First-principles data

r2SCAN predicts that Zr18Co5Sn4 [Pm, No. 6] has a net μ_spin (SOC) of 3.25 μB per formula unit. r2SCAN predicts that HfNi7 [Fm-3m, No. 225] has a net μ_spin (SOC) of 3.02 μB per formula unit. r2SCAN gives Cs2UTa3O12 [R-3m] a net μ_spin (SOC) of 0.53 μB per formula unit. r2SCAN+U predicts that Rb2Pu3AsO12 [P-1] has a net μ_spin (SOC) of 6.62 μB per formula unit. r2SCAN predicts that Ti8NiSn2 [Cm] has a net μ_spin (SOC) of 0.38 μB per formula unit. r2SCAN gives Ca2MgSn2 [P4/mbm, No. 127] a net μ_spin (SOC) of 0.39 μB per formula unit. r2SCAN predicts that Ni3In2Te2 [R-3m] has a net μ_spin (SOC) of 0.35 μB per formula unit. r2SCAN predicts that Rb5Hg3F12 [P-62m, No. 189] has a net μ_spin (SOC) of 0.96 μB per formula unit. r2SCAN predicts that Pd3Pt4Cu2 [C2/m, No. 12] has a net μ_spin (SOC) of 0.00 μB per formula unit. r2SCAN+U predicts that Rb4KPu3O12 [I4/m] has a net μ_spin (SOC) of 4.68 μB per formula unit. r2SCAN+U predicts that YNp2O6 [P-1] has a net μ_spin (SOC) of 4.78 μB per formula unit. r2SCAN predicts that Sc6AlSb2 [P-62m, No. 189] has a net μ_spin (SOC) of 5.75 μB per formula unit.